Calculated properties

formula	case	method	remark	initial-state In 1s binding-energy shift (relative to its element's mean in the defect-free film) [eV]	initial-state In 1s binding-energy shift (relative to the same atom without the defect) [eV]
low-density a-InGaZnO4 model with ρ = 5.53 g·cm⁻³	In atom (bonded to 4 O; to 5 O without the defect; 2.06 Å from the defect) at an O vacancy (charge 0; the missing O was bonded to 1 In, 1 Ga and 1 Zn; nearest metals Ga at 1.5 Å, Zn at 1.7 Å, In at 2.1 Å, Ga at 2.8 Å and Ga at 3.3 Å)	r2SCAN meta-GGA	not checked against measurements; a learned potential made the glass; with the core hole its sign may differ	0.67	0.43